optB88-vdW predicts that C4H10Te (space group P1) (remark: doubtful: it includes the strain energy of another functional's geometry) has a ΔH_f of -0.1 eV/atom.
HSE predicts that tetragonal In8CoSc2 (space group P4/mmm) has a ΔH_f of -0.2 eV/atom.
MACE-MPA-0 (machine-learned potential) predicts that tetragonal Zn2NaCsP2 (space group P4mm) has a ΔH_f of -0.4 eV/atom.
RPA@r2SCAN predicts that cubic PbAgNi2 (space group Fm-3m) (remark: doubtful: it includes the strain energy of another functional's geometry) has a ΔH_f of 0.2 eV/atom.
SevenNet-0 (machine-learned potential) predicts that monoclinic Ca8Te3SeCl8 (space group C2/m) has a ΔH_f of -2.0 eV/atom.
HSE predicts that monoclinic TaRbCs2S2Se2 (space group P2) has a ΔH_f of -1.3 eV/atom.
r2SCAN+rVV10 gives monoclinic NiSeBr (space group C2/m) a ΔH_f of -0.5 eV/atom.
AM05 predicts that LaAu (space group R-3m) (remark: doubtful: it includes the strain energy of another functional's geometry) has a ΔH_f of -0.6 eV/atom.